LiHoMgWN4 in P2_1/c was studied in DFT (r2SCAN), where its static relative permittivity equals 12.1.
Within DFT (r2SCAN), AuSbS2 in C2/c is found to have a modulus of rigidity (G) of 5 GPa and a Young's modulus (Y) of 14 GPa.
Within r2SCAN+rVV10, Cs2HgGeTe4 in C2/c is found to have a modulus of rigidity (G) of 5 GPa and a Young's modulus (Y) of 14 GPa.
Within DFT (r2SCAN), Cs3TaNb2O6F6 in Pc is found to have a static relative permittivity of 21.7.
Ti7Cd3C4 in R-3m was studied in DFT (r2SCAN), where its E_form equals -0.66 eV atom⁻¹.
Within r2SCAN+rVV10, PdSeS in Pca2_1 is found to have a mean atomic volume of 20.6 Å^3/atom.
Within r2SCAN with independent particles and HSE06's gap, at 589 nm, hexagonal InGaO3 (gap: HSE06, wavelength: 589, thickness: 500) is found to have a refractive index at 589 nm (for photon energies below the direct gap) of 1.98 and a birefringence Δn at 589 nm for a photon energy below the direct gap of 0.013.
In2TiMoO8 in P2 was studied in r2SCANh, where its magnetization M equals 0.00 μB/atom.
In the lab, YB4 (phase not stated) shows a work function of 3.45 eV (1890 K, effective work function, approximate, thermionic emission). The (201) surface plane of YB4 in P4/mbm was studied in DFT (r2SCAN), where its work function φ equals 3.63 eV.
Pd5Au2O8 in Immm was studied in Meep, on r2SCAN, where its wire-grid polarisation extinction ratio for 193 nm light equals 26.9 dB and its wire-grid transmission for the passed polarisation at 193 nm equals 28 %.
Na4GaAlTa2O10 in Pmc21 was studied in an optimally tuned hybrid (PBE-based), where its tuned short-range Fock exchange fraction α equals 31.7 % and its spread of the Wannier function used for tuning equals 0.90 Å².
In2AlF9 in P321 was studied in DFT (r2SCAN), where its magnetization M equals 0.00 μB/atom.
Ga2SnV4O10F2 in Cm was studied in r2SCAN+U, where its calculated density equals 4.30 g/cm3 and its decomposition energy ΔE_d (compound minus competing phases) equals 67 meV per atom.
Within DFT (r2SCAN), the (10-2) surface of SiP in Pm (remark: may be polar) is found to have a surface energy of 0.78 J m-2.
Within phonons alone in r2SCAN, at 300 K, Mo2RuAl4B2 in Pmmn (spin-orbit: if heavy) is found to have a phonon-limited electrical resistivity at 300 K (r2SCAN, including any spin-orbit correction) of 34.51 μΩ-cm and an electron mean free path λ at 300 K (r2SCAN, with any SOC correction) of 12.8 nm.
Within r2SCAN+rVV10, TlLa2I2 in P-3m1 is found to have a calculated density of 6.25 g/cm3, a decomposition energy ΔE_d (compound minus competing phases) of 35 meV per atom, a crystal binding energy relative to isolated atoms of 3.93 eV atom⁻¹ and a DOS at the Fermi level of 0.47 per eV per atom.
NbSiB in Pmmm was studied in DFT (r2SCAN), where its smallest principal value of the phonon-limited resistivity tensor at 300 K equals 11.57 μΩ-cm.
HfTiTaNb3O8N4 in P2_1 was studied in hybrid DFT (HSE06), where its mean atomic volume equals 10.6 Å^3/atom.
NiB4O7 in P6522 was studied in r2SCAN+U, where its calculated density equals 3.89 g/cm3 and its decomposition energy ΔE_d (compound minus competing phases) equals -5 meV per atom.
Within DFT (r2SCAN), HfSiAs in P4/nmm is found to have a mean atomic volume of 17.7 Å^3/atom.
Within DFT (r2SCAN), HfTiN in Cmmm is found to have an E_form of -1.39 eV atom⁻¹.
The (13-41) surface plane of CdZn3B6O13 in R3m was studied in DFT (r2SCAN) (remark: may be polar), where its surface energy equals 1.42 J m-2.
Within hybrid DFT (HSE06), Cs4Mg3Br4Cl6 in Cmce is found to have a calculated E_g of 5.62 eV.
Within r2SCAN+rVV10, In3Al2BiSb4 in R3m is found to have a modulus of rigidity (G) of 25 GPa and a Young's modulus (Y) of 63 GPa.